formula & space group & system & functional & remark & result \\
\hline
Na2LiMoF6 & No. 225 & - & r2SCAN+D3(BJ) & - & heat of formation -2.8 eV per atom \\
Hf3VN4 & No. 47 & - & MACE-MPA-0 (machine-learned potential) & - & bulk elastic modulus 258 GPa \\
LiInZrSe3 & No. 11 & - & r2SCAN+rVV10 & - & heat of formation -1.2 eV per atom \\
CuAgAl2O4 & No. 82 & - & r2SCAN+D3(BJ)-ATM & - & heat of formation -2.1 eV per atom \\
BaSrHfS4 & P21/m & - & r2SCAN & - & crystal density 4.308 g/cm³; mean nearest-neighbour (NN) spacing 2.570 Å; unit-cell edge length a 7.113 Å; b-axis length 6.997 Å; c-axis length 8.655 Å; conventional unit cell angle β 107.9 deg \\
RbBrF2 & No. 194 & -1% biaxial strain in the (0001) plane & AM05 & without LO-TO splitting & ω_max(Γ) 508 cm^-1 \\
AuCOBr & No. 59 & - & rVV10 & - & mean atomic volume 24 A^3/atom \\
PtNiSi & No. 216 & - & PBEsol & without LO-TO splitting & ω_max(Γ) 374 cm^-1 \\